First-principles data

BaSrLaTaO6 (Cm)
functional: SevenNet-0 (machine-learned potential)
wavenumber of the lowest-lying optical phonon at the Brillouin zone centre (negative if imaginary): 28.01 cm^-1